Calculated properties

Within r²SCAN + SOC, negative charge carriers (e⁻) in Hf2N4Zr in Cmcm (remark: The undoped crystal's own electrons and holes change the coefficient by 10 μV/K or more up to 10¹⁸ per cm³ at 300 K, up to 10¹⁹ at 600 K and up to 10²⁰ at 900 K, and the second set's often at heavier doping and lower temperature too. Those values hang on the gap, and on giving electrons and holes the same relaxation time. r2SCAN usually makes a gap too narrow. HSE06 gives these bands a gap of 0.72 eV) is found to have a 300 K Seebeck coefficient when doped to 1e+18 carriers per cubic centimeter of -411 uV/K, a 300 K Seebeck coefficient when doped to 1e+19 carriers per cubic centimeter of -242 uV/K, a 300 K Seebeck coefficient when doped to 1e+20 carriers per cubic centimeter of -90 uV/K and a 300 K Seebeck coefficient when doped to 1e+21 carriers per cubic centimeter of -22 uV/K.